Formula, Symmetry, System, Method, Remark, Result
monoclinic HfO2, P21/c, "substitutional carbon impurity at the oxygen site adjacent to a substitutional lutetium impurity at the hafnium site, net charge +3, at the O lattice position having 3 Hf atoms 2.04 to 2.14 Å away", DFT (r2SCAN), such values missed their lab check, "initial-state chemical shift of the oxygen 1s binding energy for one atom 3.1 Å from the centre of the defect, referenced to the perfect lattice 3.26 eV; initial-state chemical shift of the oxygen 1s binding energy for one atom 3.2 Å from the centre of the defect, referenced to the perfect lattice 3.16 eV; initial-state chemical shift of the oxygen 1s binding energy for one atom 3.9 Å from the centre of the defect, referenced to the perfect lattice 0.25 eV; initial-state chemical shift of the oxygen 1s binding energy for one atom 4.0 Å from the centre of the defect, referenced to the perfect lattice 0.50 eV; initial-state chemical shift of the oxygen 1s binding energy for one atom 4.2 Å from the centre of the defect, referenced to the perfect lattice 0.81 eV; initial-state chemical shift of the oxygen 1s binding energy for one atom 5.7 Å from the centre of the defect, referenced to the perfect lattice 0.79 eV"
ordered Hf0.5Zr0.5O2, Pc, "substitutional silver impurity at the hafnium site, polar o-phase, (001) planes stacked Hf/Zr/Hf/Zr, q = -1", DFT (r2SCAN), such values missed their lab check, "oxygen 1s initial-state core-level shift (CLS) in binding energy with respect to the pristine crystal, for the one atom with the lower value among 2 inequivalent types 2.0 Å from the center of the defect 0.48 eV; O 1s BE shift vs. defect-free bulk in the initial-state approximation (single atom 2.0 Å from the defect centre, higher-valued of 2 environments at this distance) 0.62 eV; oxygen 1s initial-state core-level shift (CLS) in binding energy with respect to the pristine crystal, for the one atom with the lower value among 2 inequivalent types 2.1 Å from the center of the defect 0.26 eV; O 1s BE shift vs. defect-free bulk in the initial-state approximation (single atom 2.1 Å from the defect centre, higher-valued of 2 environments at this distance) 0.47 eV; initial-state chemical shift of the oxygen 1s binding energy for one atom 2.4 Å from the centre of the defect, referenced to the perfect lattice -0.51 eV; initial-state chemical shift of the oxygen 1s binding energy for one atom 2.6 Å from the centre of the defect, referenced to the perfect lattice -0.71 eV"
beta-Ga2O3, C2/m, "Li on Ga's site next to a vacancy of O, charge 0, on the O site with 3 Ga at 1.84 to 1.94 Å and the Ga site with 4 O at 1.84 to 1.87 Å", DFT (r2SCAN), such values missed their lab check, "initial-state chemical shift of the O 1s binding energy with respect to the defect-free host, averaged over 2 atoms located 2.1 Å from the center of the defect -1.37 eV; initial-state chemical shift of the oxygen 1s binding energy for one atom 2.4 Å from the centre of the defect, referenced to the perfect lattice -1.13 eV; initial-state chemical shift of the O 1s binding energy with respect to the defect-free host, averaged over 2 atoms located 3.1 Å from the center of the defect 0.36 eV; initial-state chemical shift of the oxygen 1s binding energy for one atom 3.6 Å from the centre of the defect, referenced to the perfect lattice 0.68 eV; initial-state chemical shift of the O 1s binding energy with respect to the defect-free host, averaged over 2 atoms located 3.7 Å from the center of the defect 0.32 eV; initial-state chemical shift of the oxygen 1s binding energy for one atom 3.9 Å from the centre of the defect, referenced to the perfect lattice -0.17 eV"